Simulation summary

alpha-Al2O3 (space group R-3c), C on O's site, net spin 0 μB at charge +2 and 1 μB at charge +1 by HSE (remark: it has rearranged away from the named sites; one charge is never the lowest (negative U)) => ΔQ in the one-dimensional configuration coordinate diagram (+2/+1) 3.46 amu^½ Å, largest single-atom relaxation between charge states +2 and +1 0.56 Å
bare rutile TiO2(110), In atom (in C2H6In; bonded to 2 C, and to 2 O of the surface) of the adsorbed product of the step InMe3 → InMe2* + Me*, coverage 0.87 per nm² by r2SCAN ΔSCF on r2SCAN+rVV10 geometries (remark: not checked against measurements; the product may have lower forms) => In 3d5/2 CLS w.r.t. In bound to 3 C in gaseous Me3In 0.10 eV, initial-state part of the In 3d5/2 binding-energy shift relative to In bonded to 3 C in gaseous InMe3 1.43 eV, final-state relaxation contribution to the In 3d5/2 XPS shift relative to In bonded to 3 C in the gas-phase InMe3 molecule -1.33 eV
gas-phase dissociative ionization e⁻ + IrCp(NCMe) → IrCp + MeCN⁺ + 2 e⁻, NCMe: acetonitrile by B2GP-PLYP-D3(BJ)//ωB97X-D3(BJ) (remark: not checked against measurements) => 0 K thermochemical limit for the reaction 15.32 eV
a single Ir adatom at a close-packed step of Pt(100) by r2SCAN+rVV10 (remark: the adatom is metastable, as it's lower once it enters or rearranges the surface; functionals disagree on its spin) => distance to the closest Pt atom at the foot of the step 2.54 Å, net Bader charge at the bottom of the step 0.15 e, absolute Hirshfeld spin magnetic moment at the base of the step 1.13 μ_B